Simulation summary

According to DFT-r2SCAN, MgAg3 in I4/mmm has a wavelength at the reflectance minimum of 460 nm and a reflectance at the dip minimum of 49 %. According to DFT-r2SCAN, Ru2B3 in P6_3/mmc has a wavelength at the reflectance minimum of 550 nm and a reflectance at the dip minimum of 39 %. At the DFT-r2SCAN level, Ti3Ni4Al in P4/mmm shows a wavelength at the reflectance minimum of 690 nm and a reflectance at the dip minimum of 40 %. According to r2SCAN+rVV10, Y4GeTe3 in Cmmm has a wavelength at the reflectance minimum of 430 nm and a reflectance at the dip minimum of 26 %.